First-principles data

SrLaAsTe (R3m, no. 160) / r2SCAN+rVV10 and r2SCAN / stiffness matrix element C11 92.3 GPa / stiffness matrix element C12 26.2 GPa / stiffness matrix element C13 33.9 GPa / stiffness matrix element C33 79.4 GPa / stiffness matrix element C44 39.3 GPa / stiffness matrix element C14 12.8 GPa
CaHfSi2O7 (C2, no. 5) / r2SCAN meta-GGA / stiffness matrix element C11 280 GPa / stiffness matrix element C12 91.7 GPa / stiffness matrix element C13 111 GPa / stiffness matrix element C22 215 GPa / stiffness matrix element C23 128 GPa / stiffness matrix element C33 235 GPa
ZnFeO(PO4) (Cc, no. 9) / r2SCAN+U and HSE06 / stiffness matrix element C46 -12.8 GPa
Ag2BeSiSe4 (I-4, no. 82) / r2SCAN meta-GGA / stiffness matrix element C16 0.1 GPa
ZnTiNb2O8 (P2, no. 3) / r2SCAN meta-GGA / stiffness matrix element C44 52.6 GPa / stiffness matrix element C55 90.0 GPa / stiffness matrix element C66 40.3 GPa / stiffness matrix element C15 1.1 GPa / stiffness matrix element C25 -11.2 GPa / stiffness matrix element C35 0.6 GPa
Y3AlS6 (Cmc21, no. 36) / r2SCAN meta-GGA / stiffness matrix element C11 141 GPa / stiffness matrix element C12 37.7 GPa / stiffness matrix element C13 44.7 GPa / stiffness matrix element C22 115 GPa / stiffness matrix element C23 36.1 GPa / stiffness matrix element C33 143 GPa
Ga3VO7 (R3m, no. 160) / r2SCAN meta-GGA / stiffness matrix element C11 215 GPa / stiffness matrix element C12 105 GPa / stiffness matrix element C13 124 GPa / stiffness matrix element C33 251 GPa / stiffness matrix element C44 64.0 GPa / stiffness matrix element C14 1.9 GPa
Li2In2GeS6 (Cc, no. 9) / r2SCAN meta-GGA / stiffness matrix element C11 58.3 GPa / stiffness matrix element C12 21.5 GPa / stiffness matrix element C13 16.3 GPa / stiffness matrix element C22 42.2 GPa / stiffness matrix element C23 14.8 GPa / stiffness matrix element C33 63.3 GPa